Task: estimate the GFN1-xTB (tight binding) result for In2GaAlAsP3 (space group Cm).
Answer: compression modulus 68 GPa

Task: estimate the AM05+SOC result for ordered Sn0.5Si0.3Ge0.2 (space group R3m) (remark: doubtful: it includes the strain energy of another functional's geometry).
Answer: ΔE_f 0.17 eV/atom

Task: estimate the PBE+D3(BJ) result for ordered Ga0.5In0.5N(11-20) surface (space group R-3m) (4.8 Å thick layer) (remark: doubtful: it includes the strain energy of another functional's geometry).
Answer: surface energy σ 2.04 J m-2

Task: estimate the PBEsol result for Nowotny–Juza lithium zinc nitride.
Answer: cell parameter a 4.851 Å
Experiment gives it a = 4.877 Å (C1_b, ordered).